Computed values

[DFT-r2SCAN] TiSi (titanium monosilicide) [Pnma], Ir diffusion by exchange with a vacancy, substituting for Si, with an Si vacancy partner, cell setting b < c < a (remark: not checked against measurements): solute–vacancy binding energy (positive = attractive) = 0.46 eV
[PBEsol on r2SCAN geometries] MoP [P-6m2], Y migration by the vacancy mechanism, on Mo's site, paired with a vacancy of Mo (remark: not checked against measurements; a structure wasn't relaxed in its final electronic state): solute–vacancy binding energy (positive = attractive) = 0.21 eV
[PBEsol on r2SCAN geometries] ZrSi₂ (zirconium disilicide) [Cmcm], Co diffusion by exchange with a vacancy, substitutional on the Si site, bound to V_Si, lattice parameters c < a < b (remark: not checked against measurements): solute–vacancy binding energy (positive = attractive) = 0.86 eV
[RPBE on r2SCAN geometries] TaB₂ (tantalum diboride) [P6/mmm], Mn diffusion by exchange with a vacancy, replacing tantalum, with a tantalum-site vacancy as its partner (remark: not checked against measurements): solute–vacancy binding energy (positive = attractive) = -0.01 eV
[RPBE on r2SCAN geometries] TiSi₂ (titanium disilicide) [Cmcm], W diffusion by exchange with a vacancy, Ti-site substitution plus Ti vacancy, a < c < b cell convention (remark: not checked against measurements): solute–vacancy binding energy (positive = attractive) = 0.26 eV
[PBEsol on r2SCAN geometries] NbB2 [P6/mmm], Pt migration by the vacancy mechanism, on Nb's site, paired with a vacancy of Nb (remark: not checked against measurements): solute–vacancy binding energy (positive = attractive) = 0.47 eV
[DFT-r2SCAN] Mo₃Si (trimolybdenum silicide) [Pm-3n], Al diffusion by exchange with a vacancy, replacing molybdenum, with a molybdenum-site vacancy as its partner (remark: not checked against measurements): solute–vacancy binding energy (positive = attractive) = 0.30 eV